Simulation summary

r²SCAN predicts that orthorhombic Zr3RhPd2 (Cmmm, orthorhombic) has an average Bader volume of Zr of 14.4 Å^3, an average Bader volume of Rh of 23.1 Å^3 and an average Bader volume of Pd of 21.8 Å^3. r²SCAN gives trigonal ZrFe2P2 (P-3m1, trigonal) a Vzz at the Zr nucleus of -1.05 ×10²¹ V/m², an asymmetry parameter η of the Zr EFG tensor of 0.85, a modulus of the zirconium nuclear quadrupole coupling e²Qq/h of 4.49 MHz, a highest zero-field quadrupole resonance frequency of the Zr nuclei of 1.22 MHz, a Vzz at the Fe nucleus of 0.99 ×10²¹ V/m² and an asymmetry parameter η of the Fe EFG tensor of 0.56. r2SCAN + spin-orbit coupling predicts that cubic Ni6AuZnN2 (Fm-3m, cubic) has a spin part of the magnetisation of 0.07 T. r²SCAN gives orthorhombic HoFe6Ga6 (Immm, orthorhombic) a formation energy of -0.3 eV atom⁻¹. r²SCAN predicts that hexagonal Ba2Mg6Si3 (P-62m, hexagonal) has an electron occupation of the 5p subshell per barium atom of 6.0, a mean energy of the filled barium 5p states measured from the Fermi level of -13.66 eV, an electron occupation of the 3p subshell per silicon atom of 4.3 and a mean energy of the filled silicon 3p states measured from the Fermi level of -1.87 eV. r²SCAN gives NaCuCrSe3 (P21/m) an electron occupation of the 3d subshell per copper atom of 9.6, a mean energy of the filled copper 3d states measured from the Fermi level of -2.61 eV, an electron occupation of the 3d subshell per chromium atom of 4.8, a mean energy of the filled chromium 3d states measured from the Fermi level of -2.07 eV, an electron occupation of the 4p subshell per selenium atom of 4.7 and a mean energy of the filled selenium 4p states measured from the Fermi level of -2.79 eV. HSE predicts that cubic YPd4Au3O12 (Im-3, cubic) has a theoretical E_gap of 0.0 eV. r²SCAN gives SrCa3IrO6 (C2) a mean atomic volume of 13 A^3/atom. r²SCAN gives orthorhombic NbNiGe (Pnma, orthorhombic) a resistivity–mean free path product along the worst axis of 30.5 ×10⁻¹⁶ Ω m². HSE gives BaTiF6 (R-3m) a theoretical minimum direct energy gap of 6.84 eV and a theoretical Eg^SOC of 6.71 eV. r²SCAN predicts that BaP3 (C2/m) has an electron effective mass of 0.49 mₑ. r2SCAN+rVV10 gives Rb2Cu2PaTe4 (C2/m) an effective electron mass at 3° to the c direction of 0.66 mₑ, a b-axis electron effective mass of 1.1 mₑ and a me* (3° from a*) of 7.0 mₑ. r2SCAN+rVV10 gives triclinic C16H11ClN2OS2 (P-1, triclinic) an electron occupation of the 2p subshell per carbon atom of 2.8, a carbon 2p band centre (filled states only, valence band top at zero) of -4.68 eV, an electron occupation of the 1s subshell per hydrogen atom of 0.7, a hydrogen 1s band centre (filled states only, valence band top at zero) of -5.51 eV, an electron occupation of the 2p subshell per oxygen atom of 4.6 and an oxygen 2p band centre (filled states only, valence band top at zero) of -3.31 eV. r²SCAN gives YPb3 (Pm-3m) an ε2^inter(3 eV) of 11 and an ε2^inter(5 eV) of 7.3. r2SCAN+U predicts that tetragonal PaPu4O10 (I4/m, tetragonal) has an ωp of 0.65 eV, an RMS Fermi velocity of 0.66 ×10⁵ m/s, a figure of merit ρ0λ of 85.8 ×10⁻¹⁶ Ω m², a min. plasma freq. of 0.61 eV, a Drude plasma energy (maximum over directions) of 0.71 eV and a ρ0λ along the best axis of 73.4 ×10⁻¹⁶ Ω m². r²SCAN gives rhombohedral La2H4Po (R-3m, rhombohedral) a r²SCAN energy gap without spin-orbit interaction of 1.84 eV. r²SCAN gives rhombohedral Zr3Cu2Zn7 (R-3m, rhombohedral) (remark: metallic, and in good metals electrons carry most of the heat) a bulk/shear modulus ratio of 2.06, a longitudinal elastic wave velocity (vl) of 5.13 km s⁻¹, a shear sound velocity of 2.78 km s⁻¹, a vm of 3.11 km s⁻¹, a Debye characteristic temperature of 371 K and an amorphous limit of the lattice thermal conductivity of 0.96 W m-1 K-1. r²SCAN gives orthorhombic Ba3InGaSi2 (Imm2, orthorhombic) a bulk modulus B0 of 37 GPa. r2SCAN+rVV10 predicts that monoclinic CePuBr5 (P2_1/m, monoclinic) has a volume magnetization μ0M of 0.37 T and a degree of spin polarisation at the Fermi energy of 100 %. r2SCAN+U+rVV10 predicts that rhombohedral NiS2O6 (R3, rhombohedral) has an average QTAIM charge of Ni of 1.43 e, an average QTAIM charge of S of 3.29 e and an average QTAIM charge of O of -1.33 e. r²SCAN gives cubic V6WGe (Pm-3, cubic) a reflectivity for light of wavelength 450 nm of 57 %, a reflectivity for light of wavelength 550 nm of 61 %, a reflectivity for light of wavelength 633 nm of 63 % and a reflectivity for light of wavelength 650 nm of 63 %. r²SCAN predicts that MgZr2Sn (P4/mmm) has a density of states at the Fermi energy of 0.81 per eV per atom. r²SCAN predicts that tetragonal Ca2Au3Al4Ge (P-4m2, tetragonal) has an average QTAIM charge of Ca of 1.43 e, an average QTAIM charge of Au of -2.65 e, an average QTAIM charge of Al of 1.60 e and an average QTAIM charge of Ge of -1.30 e. r²SCAN gives CaPtAs (P-6m2) an ε2^inter(0.5 eV) of 18, an ε2^inter(0.75 eV) of 3.2, an ε2^inter(1 eV) of 3.4, an ε2^inter(1.25 eV) of 22, an ε2^inter(1.5 eV) of 21 and an ε2^inter(2 eV) of 8.9.